First-principles data

crystal, space group, case, method, remark, result
Fe2Ni7, No. 162, "neutral nickel on the iron site, calculated in a cell of 27 atoms", r2SCAN meta-GGA, -, DOS within ~0.4 eV of EF 0.933 states/eV per atom; near-EF spin polarization -65.75 %; total magnetization of the cell 29.74 μ_B; maximum local spin moment 3.057 μ_B
Ta6W5Mo, No. 71, "neutral tantalum vacancy (next to 2 Mo and 6 W), calculated in a cell of 24 atoms", r2SCAN meta-GGA, -, DOS within ~0.4 eV of EF 0.807 states/eV per atom
tetragonal YC2, I4/mmm, -, r2SCAN meta-GGA, -, DOS within ~0.4 eV of EF 0.246 states/eV per atom
Sr2Zn4AlSn3, C222, -, r2SCAN+rVV10, -, DOS within ~0.4 eV of EF 0.217 states/eV per atom
Ti2NAs, No. 160, "neutral arsenic vacancy, calculated in a cell of 28 atoms", DFT (PBEsol), -, DOS within ~0.4 eV of EF 0.450 states/eV per atom
Fe4Cu3CdO12, No. 204, "neutral oxygen vacancy, calculated in a cell of 40 atoms", r2SCAN meta-GGA, -, DOS within ~0.4 eV of EF 0.196 states/eV per atom; near-EF spin polarization 6.53 %; total magnetization of the cell 27.99 μ_B; maximum local spin moment 3.660 μ_B
Sr3Au4Cu2, No. 12, -, HSE06 hybrid DFT, -, DOS within ~0.4 eV of EF 0.327 states/eV per atom
Sr2LaRh, No. 8, -, r2SCAN meta-GGA, -, DOS within ~0.4 eV of EF 0.781 states/eV per atom
TaW4Ge2Si8, I4/mmm, "Al substituting for Si (site 2 of 4), 6.25% Al", r2SCAN+SOC, -, DOS within ~0.4 eV of EF 0.195 states/eV per atom
Nb2TiVS8, Cmmm, -, r2SCAN meta-GGA, -, DOS within ~0.4 eV of EF 0.592 states/eV per atom
Mg2Si, No. 62, "substitutional tin on the silicon site, site fraction 1/16", HSE06 hybrid DFT, -, DOS within ~0.4 eV of EF 0.145 states/eV per atom
Nb3SiN, No. 63, "neutral nitrogen vacancy, calculated in a cell of 30 atoms", HSE06 hybrid DFT, -, DOS within ~0.4 eV of EF 0.351 states/eV per atom
L10 CoPt, -, "substitutional manganese on the platinum site, 6.25% Mn-doped", DFT (PBEsol), -, DOS within ~0.4 eV of EF 1.226 states/eV per atom; near-EF spin polarization -47.06 %; total magnetization of the cell 38.13 μ_B; maximum local spin moment 3.184 μ_B
PtNi3Al4, No. 139, "neutral platinum vacancy, calculated in a cell of 32 atoms", SG4, -, DOS within ~0.4 eV of EF 0.439 states/eV per atom
LiY, No. 65, -, r2SCAN meta-GGA, -, DOS within ~0.4 eV of EF 1.126 states/eV per atom
Ca4MgSn3, No. 15, "neutral calcium on the tin site (next to 8 Ca and 2 Sn), calculated in a cell of 32 atoms", DFT-LDA, doubtful, DOS within ~0.4 eV of EF 0.280 states/eV per atom
Hf2AgCu, P4mm, -, DFT-LDA, -, DOS within ~0.4 eV of EF 0.522 states/eV per atom
TaW3Se6Te2, No. 25, -, OFR2, -, DOS within ~0.4 eV of EF 0.255 states/eV per atom
YCu4Ga8, No. 12, -, DFT (PBEsol), -, DOS within ~0.4 eV of EF 0.287 states/eV per atom
Mo3ReS4Se4, No. 44, "substitutional scandium on the molybdenum site (next to 4 S and 2 Se), site fraction 1/6", HSE06 hybrid DFT, "doubtful: the average over energy may be far from the value at the Fermi level itself, and can even change the other way", DOS within ~0.4 eV of EF 0.146 states/eV per atom
Ta2Ti3Ru7, No. 156, -, DFT (PBEsol), -, DOS within ~0.4 eV of EF 1.094 states/eV per atom
Rh4PtAl5, No. 123, "neutral aluminum vacancy (site 3 of 3), calculated in a cell of 40 atoms", r2SCAN meta-GGA, -, DOS within ~0.4 eV of EF 0.281 states/eV per atom
AlB2-type MgB2, -, -, optB86b-vdW, -, DOS within ~0.4 eV of EF 0.218 states/eV per atom
Be2Ru, No. 194, "neutral beryllium vacancy (site 1 of 2), calculated in a cell of 36 atoms", HISS, -, DOS within ~0.4 eV of EF 0.446 states/eV per atom